{"compound": "pristine α-Al₂O₃(0001)", "system": "surface Al atom (bonded to 6 O; 0.7 Å below the adsorbate-free surface's top heavy atom) beside the adsorbed product of the step Hf(NEtMe)4 → Hf(NEtMe)3* + NEtMe*, surface coverage 0.73 nm⁻²", "method": "r2SCAN on r2SCAN+rVV10 geometries", "remark": "the product may have lower forms", "atoms-in-molecules (AIM) charge on Al in the ground state [e]": 2.48, "Al Bader charge (core-hole state, incl. hole charge) [e]": 2.91}
{"compound": "wurtzite AlN", "space_group": "P6₃mc, no. 186", "system": "hydrogen–hydrogen complex (Hᵢ–Hᵢ), net charge 0 e", "method": "r²SCAN", "Al Bader charge (mean of 3 atoms, 1.9 Å from defect centre) [e]": 2.40, "N Bader charge (mean of 6 atoms, 2.2 Å from defect centre) [e]": -2.37, "Al Bader charge (mean of 3 atoms, 2.6 Å from defect centre) [e]": 2.39, "Al Bader charge (mean of 2 atoms, 3.7 Å from defect centre) [e]": 2.40}